According to DD-PBE0 on HSE06 geometries, a tungsten interstitial defect (W_i) in wurtzite gallium(III) nitride [P63mc, no. 186] (charge +3, spin 1/2, about Cs symmetry, nucleus: Ga with 4 N at 1.88 to 2.10 Å and 1 Ga at 2.49 Å, 3.75 Å from the atom with the most spin, mean of 2 alike) (remark: the isotropic part lacks core polarization) has an A_iso(⁶⁹Ga) of 28.7 MHz and a b(⁶⁹Ga) (axial hf term, A∥ = a + 2b) of 1.43 MHz.